Calculated properties

At the HSE06 hybrid DFT level, a vacant indium site in CuAu-type GaInAs2 (total spin moment of 1 μB in the 0 charge state and 2 μB in the -1 charge state) (remark: a lower electronic state was found; such energies were too low in their lab check) shows a vertical photoluminescence energy for electron capture at charge 0 of 0.22 eV and a vertical valence-band-to-defect transition energy, initial charge 0 of 0.41 eV.